When RbKCdH4 (Cmcm) is calculated with r2SCAN shifted to the HSE06 gap, the refractive index n_a at 589 nm is 1.73, the index of refraction for b-polarized light (589 nm) is 1.74 and the index of refraction for c-polarized light (589 nm) is 1.73.

We ran r2SCAN shifted to the HSE06 gap with spin–orbit coupling on PbAtBr2 (C2/m) and found that its index of refraction for b-polarized light (589 nm) is 2.24, its n(589 nm) at 28° from the a axis is 2.38 and its refractive index at 48° from [001] at a wavelength of 589 nm is 3.12.

We ran r2SCAN shifted to the HSE06 gap on RuCeH6 (#166) and found that its n(E ⊥ c) at 589 nm is 3.57 and its index of refraction for c-polarized light (589 nm) is 3.91.

When AmAl2Te4 (#125) is calculated with r2SCAN+rVV10 shifted to the HSE06 gap, the n(E ⊥ c) at 589 nm is 3.03 and the index of refraction for c-polarized light (589 nm) is 3.20.